Within HSE06, the (11-20) surface of YScSe2 [R3m] (3.8 Å film) (remark: doubtful: it includes the strain energy of another functional's geometry) is found to have a surface energy of 0.79 J/m².